At the GGA-PBEsol level, trigonal Al3As2Sb (P3m1, trigonal) (at p = 4 GPa) shows a lowest optical phonon at the zone centre (negative if imaginary) of 29.69 cm⁻¹, a mean lattice thermal conductivity at 300 K of 12.45 W/(m K), a lattice thermal conductivity across the c axis at 300 K of 15.42 W/(m K) and a mean lattice thermal conductivity at 300 K with a single isotope of each element of 12.49 W/(m K).